Task: estimate the r2SCAN+rVV10 result for a supported 3-atom In cluster on hydroxylated m-HfO2(-111) bearing 2.3 terminal and 2.3 bridging OH groups per square nanometre (lowest-energy flat-lying configuration).
Answer: r_min(In-In) within the cluster 3.07 angstrom, shortest distance to a surface O atom 2.38 angstrom, total Bader charge of the cluster 0.58 e, sum of the Hirshfeld spin moments of the cluster atoms 0.6 μB and E_adh (vs. isolated cluster at its as-adsorbed geometry, positive if bound) 2.68 eV